L10 PdPt was studied in EAM (force field), where its energy of mixing from Pd and Pt in the Fm-3m structure equals 12.12 meV/atom.